compound; space group; system; method; remark; result; measured
orthorhombic AgAlO2 (010); -; thickness t = 10.3 Å; DFT-PBEsol; -; ionization energy 6.01 eV; -
CdZnSnO4; Imma; neutral Zn vacancy (V_{Zn}), calculated in a cell of 28 atoms; DFT-PBEsol; -; "mean radial shift ⟨Δr⟩ of the defect's first neighbours (negative if inward) 0.138 Å; largest host-atom relaxation distance 0.150 Å"; -
InAlN2 (100); Pna21; thickness t = 11.5 Å; HSE06@PBE; -; theoretical direct band gap 2.130 eV; Al0.5In0.5N (alloy, wurtzite, P63mc): optical gap 2.56 eV (film, sputtered on sapphire, degenerate n-type 10^20-10^21 cm-3, Burstein-Moss shifted)
Ni4AgCuIn2; Pm; -; AM05; -; theoretical energy gap 0.00 eV; -
Si3C (11-20); P3m1; thickness t = 6.7 Å; DFT-PBEsol; -; ionization energy 4.74 eV; -
IrCuAl2; -; (110)-oriented film, film thickness ~8 Å; WC; -; density of states within about 0.2 eV of the Fermi energy 0.423 states/eV per atom; -
SnGeSTe (11-20); R3m; thickness t = 4.2 Å; DFT-PBEsol; -; surface energy per unit area 0.24 J m⁻²; -
dhcp La; -; -; AM05; doubtful; average electron speed at the Fermi level 2.515 10⁵ m/s; -